Calculated properties

Q: What does RPBE give for LaAlO3 in P3m1?
A: The E_form is -2.6 eV per atom.
Experiment gives LaAlO3 (perovskite, R-3c) a formation enthalpy of -1801.6 kJ/mol (298 K).